Task: estimate the r²SCAN+U+rVV10 result for Cr2O2ClF (#25).
Answer: 2p-projected electron count per F site in the occupied bands 5.6 and occupied F 2p band centre relative to the VBM -4.85 eV

Q: What does r²SCAN give for Ba5Sb2O10 (#36)?
A: The 5p-projected electron count per Ba site in the occupied bands is 5.9, the occupied Ba 5p band centre relative to the VBM is -11.15 eV, the 5s-projected electron count per Sb site in the occupied bands is 0.7, the occupied Sb 5s band centre relative to the VBM is -7.71 eV, the 5p-projected electron count per Sb site in the occupied bands is 1.1 and the occupied Sb 5p band centre relative to the VBM is -4.44 eV.

Task: estimate the r²SCAN result for Ag6ScF12 (#148).
Answer: 4d-projected electron count per Ag site in the occupied bands 9.6, centroid of the occupied Ag 4d PDOS (E_F = 0) -2.03 eV, 3d-projected electron count per Sc site in the occupied bands 1.0, centroid of the occupied Sc 3d PDOS (E_F = 0) -4.65 eV, 2p-projected electron count per F site in the occupied bands 5.7 and centroid of the occupied F 2p PDOS (E_F = 0) -4.15 eV

Task: estimate the r²SCAN result for Ba2ZrO3 (#71).
Answer: 5p-projected electron count per Ba site in the occupied bands 5.9, centroid of the occupied Ba 5p PDOS (E_F = 0) -14.11 eV, 4d-projected electron count per Zr site in the occupied bands 2.3, centroid of the occupied Zr 4d PDOS (E_F = 0) -3.71 eV, 2p-projected electron count per O site in the occupied bands 5.1 and centroid of the occupied O 2p PDOS (E_F = 0) -4.85 eV

Task: estimate the r²SCAN+rVV10 result for Nb2WSeS5 (#8).
Answer: 4d-projected electron count per Nb site in the occupied bands 4.1, 5d-projected electron count per W site in the occupied bands 4.8, 4p-projected electron count per Se site in the occupied bands 4.2, centroid of the occupied Se 4p PDOS (E_F = 0) -2.72 eV, 3p-projected electron count per S site in the occupied bands 4.4 and centroid of the occupied S 3p PDOS (E_F = 0) -3.17 eV

Task: estimate the r²SCAN+rVV10 result for Fr2N2Br (C2/m).
Answer: 2p-projected electron count per N site in the occupied bands 3.4, centroid of the occupied N 2p PDOS (E_F = 0) -7.41 eV, 4p-projected electron count per Br site in the occupied bands 5.8 and centroid of the occupied Br 4p PDOS (E_F = 0) -4.64 eV

Task: estimate the r²SCAN result for Nb6Mo5Si (#71).
Answer: 4d-projected electron count per Nb site in the occupied bands 4.2, centroid of the occupied Nb 4d PDOS (E_F = 0) -2.32 eV, 4d-projected electron count per Mo site in the occupied bands 5.3, centroid of the occupied Mo 4d PDOS (E_F = 0) -2.17 eV, 3p-projected electron count per Si site in the occupied bands 2.9 and centroid of the occupied Si 3p PDOS (E_F = 0) -3.69 eV

Task: estimate the r²SCAN result for YNi2Al2 (#129).
Answer: 4d-projected electron count per Y site in the occupied bands 2.1, centroid of the occupied Y 4d PDOS (E_F = 0) -2.40 eV, 3d-projected electron count per Ni site in the occupied bands 8.9, centroid of the occupied Ni 3d PDOS (E_F = 0) -2.02 eV, 3p-projected electron count per Al site in the occupied bands 2.4 and centroid of the occupied Al 3p PDOS (E_F = 0) -2.87 eV

Task: estimate the r²SCAN+rVV10 result for SrGaAs (#62).
Answer: 4s-projected electron count per Ga site in the occupied bands 1.2, centroid of the occupied Ga 4s PDOS (E_F = 0) -6.98 eV, 4p-projected electron count per Ga site in the occupied bands 2.1, 4s-projected electron count per As site in the occupied bands 1.6, centroid of the occupied As 4s PDOS (E_F = 0) -11.01 eV and 4p-projected electron count per As site in the occupied bands 4.3

Q: What does r²SCAN give for RbHg2InF8 (#2)?
A: The 4p-projected electron count per Rb site in the occupied bands is 6.0, the occupied Rb 4p band centre relative to the VBM is -7.14 eV, the 5d-projected electron count per Hg site in the occupied bands is 9.9, the occupied Hg 5d band centre relative to the VBM is -3.98 eV, the 5s-projected electron count per In site in the occupied bands is 0.4 and the occupied In 5s band centre relative to the VBM is -4.82 eV.

Task: estimate the r²SCAN+rVV10 result for NaGaThCl6 (#102).
Answer: 3p-projected electron count per Cl site in the occupied bands 5.4 and occupied Cl 3p band centre relative to the VBM -2.48 eV

Q: What does r²SCAN give for Ir4Pt (#71)?
A: The 5d-projected electron count per Ir site in the occupied bands is 7.8, the centroid of the occupied Ir 5d PDOS (E_F = 0) is -3.87 eV, the 5d-projected electron count per Pt site in the occupied bands is 8.8 and the centroid of the occupied Pt 5d PDOS (E_F = 0) is -4.30 eV.

Q: What does r²SCAN+rVV10 give for Pb6Se5S (#12)?
A: The 6s-projected electron count per Pb site in the occupied bands is 1.9, the occupied Pb 6s band centre relative to the VBM is -7.57 eV, the 6p-projected electron count per Pb site in the occupied bands is 1.6, the 4p-projected electron count per Se site in the occupied bands is 4.6, the occupied Se 4p band centre relative to the VBM is -2.51 eV and the 3p-projected electron count per S site in the occupied bands is 4.7.

Q: What does r²SCAN give for Ho(CH3ON)2(HCO2)3 (#5)?
A: The 2p-projected electron count per C site in the occupied bands is 2.0, the occupied C 2p band centre relative to the VBM is -5.61 eV, the 2p-projected electron count per O site in the occupied bands is 4.7 and the occupied O 2p band centre relative to the VBM is -2.75 eV.

Q: What does r²SCAN give for KEuPd4 (#216)?
A: The 3p-projected electron count per K site in the occupied bands is 5.9, the centroid of the occupied K 3p PDOS (E_F = 0) is -14.31 eV, the 5d-projected electron count per Eu site in the occupied bands is 1.6, the centroid of the occupied Eu 5d PDOS (E_F = 0) is -2.38 eV, the 4f-projected electron count per Eu site in the occupied bands is 6.9 and the centroid of the occupied Eu 4f PDOS (E_F = 0) is -0.16 eV.

Q: What does r²SCAN+rVV10 give for Rb2TlBaBr5 (#36)?
A: The 4p-projected electron count per Rb site in the occupied bands is 6.0, the occupied Rb 4p band centre relative to the VBM is -10.29 eV, the 6s-projected electron count per Tl site in the occupied bands is 2.0, the occupied Tl 6s band centre relative to the VBM is -3.89 eV, the 6p-projected electron count per Tl site in the occupied bands is 0.9 and the 5p-projected electron count per Ba site in the occupied bands is 6.0.